Simulation summary

We ran rev-vdW-DF2 on Cd2S3Sn in C2/m (Immm configuration) and found that its calculated bandgap is 0.00 eV. We ran SCAN+rVV10 on Ru3Co2Rh3 in Pmm2 and found that its calculated bandgap is 0.00 eV. When ordered Ta1.5Nb0.5WAg in Pmm2 (at 3 gigapascals) is calculated with r2SCAN+SOC, the calculated bandgap is 0.00 eV. We ran DFT-PBEsol on Ga3Ru2Y2 in C2/m and found that its calculated bandgap is 0.00 eV. When SSe7Sn3Ti in Cm is calculated with hybrid DFT (HSE06), the calculated bandgap is 0.47 eV. When Pd4PtRuSi3 in Amm2 is calculated with optB86b-vdW, the calculated bandgap is 0.00 eV. When CaS3V in Cmc21 is calculated with DFT-PBEsol, the calculated bandgap is 0.00 eV. When Ba2NiO6Pt in P3m1 is calculated with DD-PBE0, the calculated bandgap is 2.40 eV.